Computed values

compound & symmetry & case & method & remark & result \\
\hline
AlMe2Cl adsorbed on amorphous SiO2 with 4.1 OH per nm² & - & intact molecule, surface coverage 0.69 nm^-2 & ωB97M-V//r²SCAN+rVV10 & the same calculation in r2SCAN+rVV10 missed its lab check; one small patch, and a learned potential made the glass; the surface is metastable, as it has a lower form & adsorption energy referenced to ½ [Me2AlCl]2 -0.82 eV \\
hydroxylated m-HfO₂(-111) with terminal and bridging OH coverages of 2.3 and 2.3 nm⁻² & - & C atom (in C6H15HfN2; bonded to H, N, C and Hf) of the adsorbed product of the step O-Hf(NEtMe)3* → O-Hf(NEtMe)(NMeCHMe)* + HNEtMe (earlier: Hf(NEtMe)4 binds at O-H and loses NEtMe as HNEtMe), adsorption density 0.76 nm⁻² & PBEsol ΔSCF on r²SCAN+rVV10 geometries & its lab check passed, but had no case like this; the product may have lower forms & C 1s core ionization energy (relative to the vacuum level of the surface with no adsorbate, calibrated using one experimental peak) 288.80 eV \\
a-In–Ga–Zn–O with cation ratio In:Ga:Zn = 2:1:1 & - & O atom (bonded to 2 In and 1 Ga; 2.96 Å from the defect) at an O vacancy (charge 0; the missing O was bonded to 3 In and 1 Ga; nearest metals In at 1.8 Å, Ga at 1.9 Å, In at 2.6 Å, In at 3.4 Å and In at 3.6 Å) & HSE06 on r²SCAN geometries & such values missed their lab check; a learned potential made the glass & ¹⁷O quadrupole coupling C_Q (eQV_zz/h) 2.85 MHz \\
reaction cyclo[CH(SiCl)CHCHCHCH]* → cyclo[CH(Si)CHCHCHCH]* + Cl* on Si-terminated TiSi(210) (axes b < c < a) & - & - & RPBE//rev-vdW-DF2 & not checked against measurements & reaction energy at infinite separation of the adsorbed species 0.10 eV \\
Ru(0001), with a full layer of H in fcc hollows & - & surface Ru atom (bonded to 2 H and 9 Ru; level with the adsorbate-free surface's top heavy atom; one of 3 alike) beside reacted atomic F (turned into HF (with H from the slab, with no bond to the surface)), coverage 0.99 per nm² & r²SCAN ΔSCF on r²SCAN+rVV10 geometries & its lab check passed, but had no case like this; other products may be lower & Ru 3d5/2 BE (vs. EF, one-point calibration to experiment) 279.75 eV; EB(Ru 3d5/2) − EB(substrate Ru 3d5/2) -0.25 eV; Ru 3d5/2 core-level shift excluding final-state screening, relative to the same line of the substrate -0.19 eV; relaxation contribution to the Ru 3d5/2 chemical shift with respect to the substrate peak -0.06 eV \\
a-In–Ga–Zn–O with cation ratio In:Ga:Zn = 2:1:2 & - & O atom (bonded to 3 In and 1 Zn at 2.03 to 2.27 Å), pristine, quenched model 4 & HSE06 on r²SCAN geometries & such values missed their lab check; a learned potential made the glass & ¹⁷O quadrupole coupling C_Q (eQV_zz/h) -3.31 MHz \\
crystalline Al(NH₃)Cl₃ & - & orthorhombic molecular crystal in Pbca with 8 formula units in the unit cell & rev-vdW-DF2 & - & average aluminum–chlorine bond length 2.140 Å; average aluminum–nitrogen bond length 1.943 Å; closest intermolecular Cl···H contact 2.45 Å; closest intermolecular Cl···N contact 3.37 Å; intermolecular d_min(Cl···Cl) 3.57 Å; closest intermolecular Cl···Al contact 4.23 Å \\
ZnO(10-10) (wurtzite, P6_3mc, bare surface) & - & ligand transfer O* + CF4 → O-CF3* + F*, which hands F to a top Zn atom (originally bonded to 3 O), surface unit cell of 1.34 nm² & HSE06-D3(BJ)//r²SCAN+rVV10 & not checked against measurements & adsorption energy before reaction (negative if bound) -0.23 eV; ΔE_rxn (separated reactants → product) -1.47 eV \\
CuAu-I ordered In₀.₅Ga₀.₅As & #115 & point defect Si(Ga), alloy with ordered site occupancies, energetically preferred defect structure taken separately for each charge & r2SCAN meta-GGA & not checked against measurements & charge-state +1 relaxation volume, Fermi level pinned to the valence band edge -1.7 Å³; relaxation volume at charge +1, Fermi level at the bottom of the conduction band 13.6 Å³; slope of defect formation energy vs. (001) biaxial tensile strain, charge state +1, Fermi level at VBM -20 meV/%; slope of defect formation energy vs. tensile strain, uniaxial stress loading along tetragonal [100], charge +1, Fermi level at VBM -10 meV/% \\
NH adlayer on the Si-terminated IrSi(011) surface (axes b < a < c) & - & 1.57 nm² surface supercell & rev-vdW-DF2 & not checked against measurements; the surface itself rearranges & mean reaction energy per adsorbate for forming the adlayer from NH₃(g) and H₂(g), at 10.2 nm⁻² 0.27 eV \\
Hf₀.₅Zr₀.₅O₂ (Pca2₁) doped with Ce at 12.5% of the cation sublattice & - & single-domain (001) epitaxial film at +2% in-plane biaxial strain, single Hf₁₄Zr₁₄Ce₄O₆₄ SQS, 1 ∥ long axis, 3 ∥ polarization defined relative to the fluorite phase & DFT (PBEsol) & not checked against measurements & effective thin-film piezoelectric coefficient d33,f (substrate-clamped, along the surface normal) -6.84 pm/V \\
F⁻ production by DEA to gas-phase AlF₂I with AlFI as the neutral fragment & - & - & B2GP-PLYP-D3(BJ)//ωB97X-D3(BJ) & not checked against measurements & thermochemical threshold Eth(0 K) 3.14 eV \\